Simulation summary

Formula  Space group  System  Method  Remark  Result
acetic acid adsorbed on fluorinated rutile GeO2(110), with 5.6 terminal F and 5.6 bridging F per nm²  -  coverage 0.93 per nm², reacted: split into C2H4OF (with F from the surface, unbound) and O (on Ge), 1 C-O bond opened  rev-vdW-DF2//r²SCAN+rVV10  not checked against measurements; depends on the slab's thickness; other products may be lower  reactive adsorption energy from the gas (negative if exothermic) -0.78 eV
hexagonal Ti$_{5}$Si$_{3}$  P6$_{3}$/mcm, #193  vacancy-mediated antimony diffusion, from substitutional Sb on the Ti sublattice plus an Ti vacancy, the most stable pair having Sb on an Si site  RPBE on r²SCAN geometries  the same calculation in r2SCAN missed its lab check; an upper bound  activation energy of diffusion at a fixed vacancy concentration 1.76 eV
tetragonal ZrSiO$_{4}$  I4$_{1}$/amd, #141  potassium at the silicon position, under the most favourable growth conditions for the dopant, Δμ_K = -2.85 eV and Δμ_Si = -7.11 eV relative to the elemental phases  r²SCAN with HSE06 band edges  not converged with the cell's size; not checked against measurements  formation energy with Fermi level at valence band top (charge +3) 4.82 eV; formation energy with Fermi level at valence band top (charge +2) 4.22 eV; formation energy with Fermi level at valence band top (charge +1) 5.84 eV; formation energy with Fermi level at valence band top (charge 0) 8.06 eV; formation energy with Fermi level at valence band top (charge -1) 10.53 eV; formation energy with Fermi level at valence band top (charge -3) 16.40 eV
clean Ir(111)  -  N atom (in a molecule with no bond to the surface; bonded to 2 C and Si) of intact adsorbed SiH3(NiPr2), areal coverage of 0.98 per square nanometer  r²SCAN ΔSCF on r²SCAN+rVV10 geometries  not checked against measurements; at best metastable, as a reacted form is lower  core-level N 1s binding-energy shift (relative to N bonded to 2 C and Si in gaseous SiH3(NiPr2), after adding the adsorbate-free surface's work function) -0.72 eV; initial-state part of the N 1s shift (relative to N bonded to 2 C and Si in gaseous SiH3(NiPr2), after adding the adsorbate-free surface's work function) 0.89 eV; final-state (screening) part of the N 1s shift (relative to N bonded to 2 C and Si in gaseous SiH3(NiPr2), after adding the adsorbate-free surface's work function) -1.61 eV
cubic RhAl  Pm-3m, #221  substrate-free layer, 0.43 nm thick, parallel to the (111) plane, thickness 5 atomic layers, two Al-terminated surfaces, T = 300 K, I ∥ [10-1]  r²SCAN  not checked against measurements  ballistic conductance per width (Fermi level shifted by -0.2 eV) 6.14 G₀/nm; ballistic conductance per width (Fermi level shifted by -0.1 eV) 4.42 G₀/nm; ballistic conductance per width (Fermi level shifted by +0.1 eV) 3.92 G₀/nm; ballistic conductance per width (Fermi level shifted by +0.2 eV) 3.17 G₀/nm
the aqueous cleavage of the Si-N bond of SiF3-NHSi(NH2)3 (a cluster model of silicon nitride) by OH⁻  -  3 further explicit waters, etchant at 1 mol/L, associative path  ωB97M-V/C-PCM//B3LYP-D4  this method missed its lab check  Gibbs energy of the reactant complex relative to the separated reactants (25 °C) 22.1 kJ/mol; Gibbs energy of the first transition state relative to the separated reactants (Si-O forms and H transfer, 25 °C) 32.3 kJ/mol; Gibbs energy of the first intermediate relative to the separated reactants (adduct, 25 °C) -61.4 kJ/mol; Gibbs energy of the second transition state relative to the separated reactants (H transfer, 25 °C) -0.3 kJ/mol; Gibbs energy of the second intermediate relative to the separated reactants (adduct, 25 °C) -10.1 kJ/mol; Gibbs energy of the third intermediate relative to the separated reactants (adduct, 25 °C) -28.6 kJ/mol
C  Fd-3m  Be on C's site next to a vacancy of C, charge +1, spin 1/2, about Cs symmetry, nucleus: C with 4 C at 1.54 to 1.56 Å, 2.43 Å from the atom with the most spin, mean of 2 alike  DD-PBE0 on HSE06 geometries  may not be the lowest state of this charge  isotropic ¹³C hyperfine coupling a 13.3 MHz; axial ¹³C hyperfine coupling b (A∥ = a + 2b) 2.75 MHz; net spin on the atom (in its Voronoi cell) 0.020 electrons
the reaction Al(EtCp)Cl* → AlCl* + (EtCp)* on Al/Ru-terminated RuAl(110)  -  -  harmonic transition-state theory on RPBE//rev-vdW-DF2  an adsorbate's ring lies on the surface, and has nearly left its metal  log10 of the forward rate constant in s⁻¹ (200 °C) 11.9; log10 of the forward rate constant in s⁻¹ (300 °C) 12.1; log10 of the forward rate constant in s⁻¹ (400 °C) 12.2
Si monovacancy in the vicinity of the Si$_{0.5}$Ge$_{0.5}$(001)/SiO$_{2}$ interface with Si$_{0.5}$Ge$_{0.5}$ biaxially strained to the Si lattice parameter  -  a-SiO$_{2}$ side, 0.6 Å from interface 1, local coordination 1 Ge + 2 O + 1 Si  HSE  one site in one model; its rebonding leaves an atom further out short of a bond  net spin moment (charge state 0) 0.00 μB; shortest distance across the vacancy, Si-Ge (charge state 0) 2.42 Å
heavily V-doped Si$_{3}$Ge (P-4m2) with 6.25% substitution on the Ge sublattice (7.5×10²⁰ cm⁻³)  -  long-range-ordered alloy, regularly spaced neutral dopants, constrained to the pristine r2SCAN cell, no SO coupling  LAK on r²SCAN geometries  not checked against measurements  mean energy of the majority-spin V d level in the valence band (above the valence band edge) -0.63 eV; bottom of the majority-spin V d level in the valence band (above the valence band edge) -1.33 eV; top of the majority-spin V d level in the valence band (above the valence band edge) -0.20 eV; filling of the majority-spin V d level in the valence band 100 %; share on V of the majority-spin V d level in the valence band 53 %
aqueous half-reaction [Ni(H2O2)(O2)(H2O)4]⁺ + e⁻ ⇌ [Ni(HO2)2(H2O)4]  -  ligand, in any protonation state: peroxide  ωB97M-V/C-PCM//B3LYP-D4 with no outer waters and a literature proton hydration energy  the same calculation in ωB97M-V/SMD missed its lab check; a ligand is largely a radical, so the oxidation state is only formal  standard reduction potential vs SHE 0.34 V
clean Mo(110)  -  band of the in-plane vibration of H bonded to three Mo (the highest in wavenumber of 3 such; one mode per cell) at the reacting site before the step SiH2* → SiH* + H* (earlier: SiH4 dissociates at its bond to H, then the fragment gives H to the face), A$_{cell}$ = 1.1 nm²  r²SCAN+rVV10  not checked against measurements  infrared intensity (per cell, field normal to the surface) 0.1 km/mol